{"compound": "lone Co ad-atom directly on InP(110), with no layer in between", "method": "GGA-PBEsol", "remark": "the same calculation in r2SCAN+rVV10 missed its lab check on metal adatoms; a lower site was missed; the adatom is metastable, as it's lower once it enters or rearranges the surface; it lies within the top layers, so is no ordinary adatom", "atomic adsorption energy with respect to the isolated atom (negative means binding) [eV]": -3.782}
{"compound": "Ta/Ru(10-10) (single adatom)", "method": "r2SCAN+rVV10", "remark": "this method missed its lab check on metal adatoms; the slab's magnetism may be an artefact", "atomic adsorption energy with respect to the isolated atom (negative means binding) [eV]": -8.289}
{"compound": "Au₁ on hydroxylated α-Al2O3(0001) (15.3 bridging OH nm⁻²)", "method": "GGA-PBEsol", "remark": "the same calculation in r2SCAN+rVV10 missed its lab check on metal adatoms", "atomic adsorption energy with respect to the isolated atom (negative means binding) [eV]": -0.849, "adsorption energy from the free atom, in one structure with a surface group's bond to H opened [eV]": -0.152}
{"compound": "one In adatom on pristine θ-TaN(0001) with Ta termination", "method": "RPBE", "remark": "the same calculation in r2SCAN+rVV10 missed its lab check on metal adatoms", "atomic adsorption energy with respect to the isolated atom (negative means binding) [eV]": -2.649}
{"compound": "single Rh adatom on Rh(111) with 1/4 ML of adsorbed S", "method": "GGA-PBEsol", "remark": "the same calculation in r2SCAN+rVV10 missed its lab check on metal adatoms; the added element's arrangement is assumed", "atomic adsorption energy with respect to the isolated atom (negative means binding) [eV]": -5.698}
{"compound": "lone Mn atom adsorbed on Ta(110) with both in-plane lattice constants expanded by 3%", "method": "r2SCAN+rVV10", "remark": "this method missed its lab check on metal adatoms", "atomic adsorption energy with respect to the isolated atom (negative means binding) [eV]": -3.454}
{"compound": "a single Mo adatom on Al(111) with In in a quarter of its top layer", "method": "GGA-PBEsol", "remark": "the same calculation in r2SCAN+rVV10 missed its lab check on metal adatoms; a lower site may have been missed; the adatom is metastable, as it's lower once it enters or rearranges the surface; functionals disagree on its spin; the added element's arrangement is assumed", "atomic adsorption energy with respect to the isolated atom (negative means binding) [eV]": -4.610}
{"compound": "a single Fe adatom on bare MgO(100)", "method": "GGA-PBEsol", "remark": "the same calculation in r2SCAN+rVV10 missed its lab check on metal adatoms", "atomic adsorption energy with respect to the isolated atom (negative means binding) [eV]": -1.671}
{"compound": "single Ge adatom on bare CoSi2(111), ending in a Si-Co-Si trilayer", "method": "RPBE", "remark": "not checked against measurements", "atomic adsorption energy with respect to the isolated atom (negative means binding) [eV]": -4.108}
{"compound": "Ni/Re(0001) (single adatom)", "method": "GGA-PBEsol", "remark": "the same calculation in r2SCAN+rVV10 missed its lab check on metal adatoms", "atomic adsorption energy with respect to the isolated atom (negative means binding) [eV]": -4.957}
{"compound": "lone Ir atom adsorbed on Pt(111) with both in-plane lattice constants expanded by 1.5%", "method": "r2SCAN+rVV10", "remark": "this method missed its lab check on metal adatoms; functionals disagree on its spin; the slab's magnetism may be an artefact", "atomic adsorption energy with respect to the isolated atom (negative means binding) [eV]": -5.337}
{"compound": "a single H adatom on Au(111)", "method": "r2SCAN+rVV10", "remark": "not checked against measurements", "atomic adsorption energy with respect to the isolated atom (negative means binding) [eV]": -2.152}
{"compound": "a single Co adatom on Cu(111) with Ti in a quarter of its top layer", "method": "RPBE", "remark": "the same calculation in r2SCAN+rVV10 missed its lab check on metal adatoms; the adatom is metastable, as it's lower once it enters or rearranges the surface; functionals disagree on its spin; the added element's arrangement is assumed", "atomic adsorption energy with respect to the isolated atom (negative means binding) [eV]": -3.041}
{"compound": "single H atom adsorbed on monolayer 1T-PtS2", "method": "GGA-PBEsol", "remark": "not checked against measurements", "atomic adsorption energy with respect to the isolated atom (negative means binding) [eV]": -1.502}
{"compound": "a single P adatom on monolayer 1T-ZrS2", "method": "rev-vdW-DF2", "remark": "not checked against measurements", "atomic adsorption energy with respect to the isolated atom (negative means binding) [eV]": -1.752}
{"compound": "Ga/β-Si3N4(0001) (single adatom, clean surface)", "method": "GGA-PBEsol", "remark": "the same calculation in r2SCAN+rVV10 missed its lab check on metal adatoms; a lower site may have been missed; the adatom is metastable, as it's lower once it enters or rearranges the surface; the surface is metastable, as it has a lower form", "atomic adsorption energy with respect to the isolated atom (negative means binding) [eV]": -3.093}
{"compound": "Ni/Mo(211) (single adatom)", "method": "r2SCAN+rVV10", "remark": "this method missed its lab check on metal adatoms; the slab's magnetism may be an artefact", "atomic adsorption energy with respect to the isolated atom (negative means binding) [eV]": -4.862}
{"compound": "lone Ni ad-atom directly on RuO2(110), with no layer in between", "method": "rev-vdW-DF2", "remark": "the same calculation in r2SCAN+rVV10 missed its lab check on metal adatoms; the program warned about an electronic state", "atomic adsorption energy with respect to the isolated atom (negative means binding) [eV]": -3.371}
{"compound": "single Ti adatom on W(110) with both in-plane lattice constants reduced by 1.5%", "method": "r2SCAN+rVV10", "remark": "this method missed its lab check on metal adatoms", "atomic adsorption energy with respect to the isolated atom (negative means binding) [eV]": -5.161}
{"compound": "single W adatom on Ir(111) with both in-plane lattice constants reduced by 1.5%", "method": "RPBE", "remark": "the same calculation in r2SCAN+rVV10 missed its lab check on metal adatoms", "atomic adsorption energy with respect to the isolated atom (negative means binding) [eV]": -5.911}
{"compound": "lone Mn ad-atom directly on InAs(110), with no layer in between", "method": "r2SCAN+rVV10", "remark": "this method missed its lab check on metal adatoms; a lower site may have been missed; the adatom is metastable, as it's lower once it enters or rearranges the surface", "atomic adsorption energy with respect to the isolated atom (negative means binding) [eV]": -2.363}
{"compound": "lone Bi ad-atom directly on GaAs(110), with no layer in between", "method": "rev-vdW-DF2", "remark": "the same calculation in r2SCAN+rVV10 missed its lab check on metal adatoms", "atomic adsorption energy with respect to the isolated atom (negative means binding) [eV]": -2.047}
{"compound": "lone oxygen adatom on monolayer MoSe2", "method": "HSE06+D3(BJ)//r2SCAN+rVV10", "remark": "not checked against measurements", "atomic adsorption energy with respect to the isolated atom (negative means binding) [eV]": -2.280}
{"compound": "a single Rh adatom on TiN(111), with a full layer of O in the places of the next N, and H on one O in three", "method": "RPBE", "remark": "the same calculation in r2SCAN+rVV10 missed its lab check on metal adatoms; a lower site may have been missed; the adatom is metastable, as it's lower once it enters or rearranges the surface; it has partly or wholly broken a bond of the surface; an idealized termination", "atomic adsorption energy with respect to the isolated atom (negative means binding) [eV]": -1.873}
{"compound": "isolated Co adatom on Co(0001) with 0.25 ML of Sb substituted into the surface layer", "method": "RPBE", "remark": "the same calculation in r2SCAN+rVV10 missed its lab check on metal adatoms; the adatom is metastable, as it's lower once it enters or rearranges the surface; the added element's arrangement is assumed", "atomic adsorption energy with respect to the isolated atom (negative means binding) [eV]": -2.943}
{"compound": "a single Ag adatom on monolayer WS2 under 3% of biaxial tension", "method": "rev-vdW-DF2", "remark": "the same calculation in r2SCAN+rVV10 missed its lab check on metal adatoms", "atomic adsorption energy with respect to the isolated atom (negative means binding) [eV]": -0.591}
{"compound": "a single Os adatom on bare GaN(10-10)", "method": "HSE06+D3(BJ)//r2SCAN+rVV10", "remark": "the same calculation in r2SCAN+rVV10 missed its lab check on metal adatoms; the adatom is metastable, as it's lower once it enters or rearranges the surface; functionals disagree on its spin", "atomic adsorption energy with respect to the isolated atom (negative means binding) [eV]": -3.121}
{"compound": "Mg/Hf(0001) (single adatom)", "method": "RPBE", "remark": "the same calculation in r2SCAN+rVV10 missed its lab check on metal adatoms; the slab's magnetism may be an artefact", "atomic adsorption energy with respect to the isolated atom (negative means binding) [eV]": -1.603}
{"compound": "one Ni atom adsorbed on clean p(2×2)-reconstructed Si(100) with asymmetric dimers", "method": "r2SCAN+rVV10", "remark": "this method missed its lab check on metal adatoms; the adatom is metastable, as it's lower once it enters or rearranges the surface; it lies within the top layers, so is no ordinary adatom", "atomic adsorption energy with respect to the isolated atom (negative means binding) [eV]": -4.157}
{"compound": "a single Si adatom on Zn(0001)", "method": "r2SCAN+rVV10", "remark": "not checked against measurements", "atomic adsorption energy with respect to the isolated atom (negative means binding) [eV]": -3.195}
{"compound": "single Ti adatom on monolayer h-BN under 3% of biaxial tension", "method": "HSE06+D3(BJ)//r2SCAN+rVV10", "remark": "the same calculation in r2SCAN+rVV10 missed its lab check on metal adatoms", "atomic adsorption energy with respect to the isolated atom (negative means binding) [eV]": -0.807}
{"compound": "isolated Pd adatom on H-terminated 4H-SiC(0001) (one H per topmost Si)", "method": "r2SCAN+rVV10", "remark": "this method missed its lab check on metal adatoms", "atomic adsorption energy with respect to the isolated atom (negative means binding) [eV]": -2.728}